At the DD-PBE0 on HSE06 geometries level, Mn on Ga's site next to P on N's site in wurtzite GaN (P63mc) (charge +1, spin 3/2, about Cs symmetry, nucleus: Ga with 4 N at 1.93 to 1.98 Å, 3.28 Å from the atom with the most spin, mean of 2 alike) (remark: the isotropic part lacks core polarization) shows an A_iso(⁶⁹Ga) of 29.2 MHz and a b(⁶⁹Ga) (axial hf term, A∥ = a + 2b) of 1.77 MHz.